Computed values

When Ca₂MgIr₂Al (Ibam, orthorhombic) is calculated with DFT (r2SCAN), the interband ε2 (0.5 eV) is 54, the interband ε2 (0.75 eV) is 41, the interband ε2 (1 eV) is 35, the interband ε2 (1.25 eV) is 26, the interband ε2 (1.5 eV) is 23 and the interband ε2 (2 eV) is 18. We ran DFT (r2SCAN) on Mg₄Rh₂PdAg (R3̄m, rhombohedral) and found that its interband ε2 (0.5 eV) is 58, its interband ε2 (0.75 eV) is 33, its interband ε2 (1 eV) is 25, its interband ε2 (1.25 eV) is 22, its interband ε2 (1.5 eV) is 18 and its interband ε2 (2 eV) is 15. When LaPdAl (P6̄2m, hexagonal) is calculated with DFT (r2SCAN), the interband ε2 (0.5 eV) is 71, the interband ε2 (0.75 eV) is 49, the interband ε2 (1 eV) is 33, the interband ε2 (1.25 eV) is 28, the interband ε2 (1.5 eV) is 24 and the interband ε2 (2 eV) is 19. We ran r2SCAN+rVV10 on SrBi₂As₂ (R3̄m, rhombohedral) and found that its interband ε2 (0.5 eV) is 59, its interband ε2 (0.75 eV) is 32, its interband ε2 (1 eV) is 23, its interband ε2 (1.25 eV) is 14, its interband ε2 (1.5 eV) is 11 and its interband ε2 (2 eV) is 12. When Ir3Zn2Si (Cmmm) is calculated with DFT (r2SCAN), the interband ε2 (3 eV) is 13 and the interband ε2 (5 eV) is 7.4. When FeRh₅Zn₄ (P4/mmm, tetragonal) is calculated with DFT (r2SCAN), the interband ε2 (0.5 eV) is 55, the interband ε2 (0.75 eV) is 33, the interband ε2 (1 eV) is 23, the interband ε2 (1.25 eV) is 16, the interband ε2 (1.5 eV) is 16 and the interband ε2 (2 eV) is 18. We ran DFT (r2SCAN) on Sr₂Rh₃Ir (R3̄m, rhombohedral) and found that its interband ε2 (3 eV) is 9.4 and its interband ε2 (5 eV) is 6.2. When La3Ti2N6 (I4/mmm) is calculated with DFT (r2SCAN), the interband ε2 (3 eV) is 5.9 and the interband ε2 (5 eV) is 8.1. We ran DFT (r2SCAN) on Ca₃Ta₃NbN₈ (R3̄m, rhombohedral) and found that its interband ε2 (3 eV) is 8.1 and its interband ε2 (5 eV) is 4.2. We ran DFT (r2SCAN) on Hf₆IrAl₂ (P6̄2m, hexagonal) and found that its interband ε2 (0.5 eV) is 55, its interband ε2 (0.75 eV) is 33, its interband ε2 (1 eV) is 22, its interband ε2 (1.25 eV) is 22, its interband ε2 (1.5 eV) is 20 and its interband ε2 (2 eV) is 17. We ran DFT (r2SCAN) on MnNi₃Al₂ (P3̄m1, trigonal) and found that its interband ε2 (0.5 eV) is 81, its interband ε2 (0.75 eV) is 62, its interband ε2 (1 eV) is 30, its interband ε2 (1.25 eV) is 24, its interband ε2 (1.5 eV) is 16 and its interband ε2 (2 eV) is 17. When Ba₅Si₆ (Cmmm, orthorhombic) is calculated with DFT (r2SCAN), the interband ε2 (0.5 eV) is 20, the interband ε2 (0.75 eV) is 19, the interband ε2 (1 eV) is 22, the interband ε2 (1.25 eV) is 12, the interband ε2 (1.5 eV) is 9.1 and the interband ε2 (2 eV) is 8.8.